Simulation summary

Formula  Symmetry  System  Method  Remark  Result
NiRbCsBr5  Imm2, no. 44  on the lattice of CsRbNiCl5  PBEsol+DMFT  -  max. long-lived d moment (PM state) 1.064 μ_B; largest instantaneous d-shell magnetic moment 1.417 μ_B
Co2Fe2Mn3  Fmmm, no. 69  at 3 GPa  PBEsol+DMFT  -  max. long-lived d moment (PM state) 3.245 μ_B; largest instantaneous d-shell magnetic moment 3.487 μ_B
Ti2Te3  R-3, no. 148  -1.5% biaxial strain in the (10-10) plane  PBEsol+DMFT  -  max. long-lived d moment (PM state) 0.372 μ_B; largest instantaneous d-shell magnetic moment 1.652 μ_B; quasiparticle mass enhancement factor m*/mb 1.326
MgMoNbC  P-3m1, no. 164  on the lattice of NbMoInC  PBEsol+DMFT  -  max. long-lived d moment (PM state) 0.132 μ_B; largest instantaneous d-shell magnetic moment 1.760 μ_B; quasiparticle mass enhancement factor m*/mb 1.118
B2 AuTi  -  at 7.5 GPa  PBEsol+DMFT  -  max. long-lived d moment (PM state) 0.549 μ_B; largest instantaneous d-shell magnetic moment 1.734 μ_B; quasiparticle mass enhancement factor m*/mb 1.466
Ni2Co2PtFe2  C2/m, no. 12  -  PBEsol+DMFT  -  max. long-lived d moment (PM state) 2.274 μ_B; largest instantaneous d-shell magnetic moment 2.616 μ_B
Pd2GeS6  C2/m  -  PBEsol+DMFT  -  max. long-lived d moment (PM state) 0.017 μ_B; largest instantaneous d-shell magnetic moment 0.971 μ_B
MoZr2Ca  P4/mmm, no. 123  -  PBEsol+DMFT  -  max. long-lived d moment (PM state) 0.098 μ_B; largest instantaneous d-shell magnetic moment 1.718 μ_B; quasiparticle mass enhancement factor m*/mb 1.036
Al4NiCoIr2  P4mm, no. 99  -  PBEsol+DMFT  -  max. long-lived d moment (PM state) 0.353 μ_B; largest instantaneous d-shell magnetic moment 1.357 μ_B; quasiparticle mass enhancement factor m*/mb 1.453
MgLaNi2Bi2  P-3m1  -  PBEsol+DMFT  -  max. long-lived d moment (PM state) 0.065 μ_B; largest instantaneous d-shell magnetic moment 0.898 μ_B; quasiparticle mass enhancement factor m*/mb 1.224
CuMnSc2C  P4/mmm, no. 123  -  PBEsol+DMFT  not the ground state  max. long-lived d moment (PM state) 1.593 μ_B; largest instantaneous d-shell magnetic moment 2.378 μ_B; quasiparticle mass enhancement factor m*/mb 2.494
gamma-TiAl  P4/mmm  +3% shear strain between [110] and [001]  PBEsol+DMFT  -  max. long-lived d moment (PM state) 0.296 μ_B; largest instantaneous d-shell magnetic moment 1.660 μ_B; quasiparticle mass enhancement factor m*/mb 1.303
Co4Ag  I4/m, no. 87  -3% biaxial strain in the (001) plane  PBEsol+DMFT  -  max. long-lived d moment (PM state) 0.959 μ_B; largest instantaneous d-shell magnetic moment 1.650 μ_B; quasiparticle mass enhancement factor m*/mb 2.701
FeY2C2  C2/m, no. 12  -  PBEsol+DMFT  -  max. long-lived d moment (PM state) 0.600 μ_B; largest instantaneous d-shell magnetic moment 1.820 μ_B; quasiparticle mass enhancement factor m*/mb 1.688
molybdenum(IV) telluride  C2/m, no. 12  -  PBEsol+DMFT  -  max. long-lived d moment (PM state) 0.056 μ_B; largest instantaneous d-shell magnetic moment 1.752 μ_B; quasiparticle mass enhancement factor m*/mb 1.065
B20 MnSi  P213  +1% biaxial strain in the (110) plane  PBEsol+DMFT  -  max. long-lived d moment (PM state) 0.711 μ_B; largest instantaneous d-shell magnetic moment 1.984 μ_B; quasiparticle mass enhancement factor m*/mb 1.875
L12 GaFe3  Pm-3m, no. 221  -2.25% uniaxial strain along [111]  PBEsol+DMFT  -  max. long-lived d moment (PM state) 1.611 μ_B; largest instantaneous d-shell magnetic moment 2.234 μ_B
MnNi3Y2Ge4  P-4m2, no. 115  -1.6% biaxial strain in the (001) plane  PBEsol+DMFT  -  max. long-lived d moment (PM state) 2.886 μ_B; largest instantaneous d-shell magnetic moment 3.214 μ_B
YFe2GeP  I4mm  +1.2% uniaxial strain along [110]  PBEsol+DMFT  -  max. long-lived d moment (PM state) 0.185 μ_B; largest instantaneous d-shell magnetic moment 1.698 μ_B; quasiparticle mass enhancement factor m*/mb 1.304
Co5AlSi4  P4/mmm  -  PBEsol+DMFT  -  max. long-lived d moment (PM state) 0.283 μ_B; largest instantaneous d-shell magnetic moment 1.322 μ_B; quasiparticle mass enhancement factor m*/mb 1.488
NiPt3Fe4  I4/mmm, no. 139  -  PBEsol+DMFT  -  max. long-lived d moment (PM state) 2.463 μ_B; largest instantaneous d-shell magnetic moment 2.736 μ_B
CrLaH6  R-3m, no. 166  -  PBEsol+DMFT  -  max. long-lived d moment (PM state) 3.155 μ_B; largest instantaneous d-shell magnetic moment 3.353 μ_B
NiRu2IrLa2  C2/m, no. 12  -  PBEsol+DMFT  -  max. long-lived d moment (PM state) 0.160 μ_B; largest instantaneous d-shell magnetic moment 1.560 μ_B; quasiparticle mass enhancement factor m*/mb 1.207
VWTa2Se8  P3m1, no. 156  on the lattice of Ta2WVS8  PBEsol+DMFT  -  max. long-lived d moment (PM state) 0.533 μ_B; largest instantaneous d-shell magnetic moment 1.867 μ_B; quasiparticle mass enhancement factor m*/mb 1.186